Ni2Se3 [P21/m] by PBEsol+DMFT -> calculated energy band gap 0.0 eV
C2H6Br2SSe [P2_1/c], at 0.5 gigapascals by r2SCAN+D3(BJ) -> calculated energy band gap 2.5 eV